* C2 Ga1 S1 Sc4 (space group P-6m2): r2SCAN principal component of the electric field gradient at the gallium site -20.3 ×10²¹ V/m², ηQ(Ga) 0.00, magnitude of the Ga quadrupole coupling constant 83.8 MHz, highest nuclear quadrupole resonance frequency of gallium 41.9 MHz, principal component of the electric field gradient at the carbon site 0.41 ×10²¹ V/m², ηQ(C) 0.00
* Bi2 K4 Zn1 (space group C2221): r2SCAN+rVV10 principal component of the electric field gradient at the zinc site -13.7 ×10²¹ V/m², ηQ(Zn) 0.00, magnitude of the Zn quadrupole coupling constant 40.4 MHz, highest nuclear quadrupole resonance frequency of zinc 12.1 MHz, principal component of the electric field gradient at the bismuth site 26.4 ×10²¹ V/m², ηQ(Bi) 0.27